Compound  Symmetry  Theory  Cohesive energy (E_coh) [eV atom⁻¹]  lab value
Au  Fm-3m  PBEsol  3.73  cohesive energy 368.2 kJ/mol (heat of sublimation)
Zr  P6_3/mmc  PBEsol  6.79  Zr (hexagonal, P63/mmc): cohesive energy 6.25 eV per atom
Zn  P6_3/mmc  PBEsol  1.58  Zn (phase not stated): cohesive energy 1.36 eV per atom (latent heat of vaporization)
Al  Fm-3m  r2SCAN+rVV10  3.74  cohesive energy 78 kcal/mol (298 K)